Simulation summary

1. (110)-oriented CoHfRuSc surface (space group P4mm), 8.9 Å thin film: PBEsol average DOS within approximately ±0.2 eV of the Fermi level 0.834 states/eV per atom, maximum atom-resolved spin moment 0.000 Bohr magnetons
2. (010)-oriented ordered CdS$_{0.6}$Se$_{0.4}$ surface (space group Cm), 8.4 Å thin film: PBEsol E$_{vac}$ − E$_{CBM}$ 4.3 eV
3. CsKGeF6 (space group C2): LDA calculated energy gap 5.7 eV
4. monoclinic WReS3Se (space group Cm, #8): MS-PBEl average DOS within approximately ±0.2 eV of the Fermi level 0.458 states/eV per atom
5. Ca2Mn2O2SSe (space group P1), neutral Se vacancy, 32-atom cell: WC net spin magnetic moment per cell 0.000 Bohr magnetons, maximum atom-resolved spin moment 4.459 Bohr magnetons
6. Ta5Mo3 (space group Pmm2): TM average DOS within approximately ±0.4 eV of the Fermi level 0.906 states/eV per atom
7. Sc$_{4}$Zr$_{5}$ (space group I4/mmm): WC average DOS within approximately ±0.2 eV of the Fermi level 1.417 states/eV per atom
8. PtPd2Al (space group I4/mcm), (101) surface, 8.9 Å film: PBEsol work function 5.0 eV
9. LaSn$_{4}$Y$_{3}$ (space group Cm): PBEsol v$_{L}$ (polycrystal) 4.184 km s⁻¹, transverse acoustic velocity v$_{T}$ in polycrystalline form 2.300 km s⁻¹, Debye temperature Θ$_{D}$ from the average sound velocity 252.2 K
10. (110)-oriented GaO$_{4}$Ta surface (space group I4$_{1}$md), 11.6 Å thin film: PBEsol IP 8.1 eV
11. (11-20)-oriented Ga$_{2}$PdPtZr$_{2}$ surface (space group P-6m2), 8.9 Å thin film: HSE06 calculated energy gap 0.0 eV
12. BMg$_{3}$N$_{3}$ (space group P4/mmm), iron substituting for boron, substituted fraction x = 1/8: PBEsol (remark: doubtful: differences from other cells or methods may come from unequal k-meshes, smearings or other settings) maximum atom-resolved spin moment 2.028 Bohr magnetons
13. Ba2Ag6As5 (space group I4/mmm), (101) surface, 13.4 Å film: SevenNet-l3i5 (machine-learned potential) γ$_{surf}$ 0.5 J/m2
14. (001)-oriented FeGeO$_{3}$ clinopyroxene surface, 10.0 Å thin film: HSE06 maximum atom-resolved spin moment 3.580 Bohr magnetons
15. (100)-oriented Bi$_{2}$In$_{3}$Sr$_{2}$ surface (space group C2/m), 11.2 Å thin film: HSE06 average DOS within approximately ±0.2 eV of the Fermi level 0.381 states/eV per atom
16. Mo3TeSSe4 (space group Cm): TPSS (remark: doubtful: it includes the strain energy of another functional's geometry) mixing enthalpy with respect to Cm Mo$_{3}$S$_{2}$Se$_{4}$ and Cm Mo$_{3}$Te$_{2}$Se$_{4}$ -1.915 meV per atom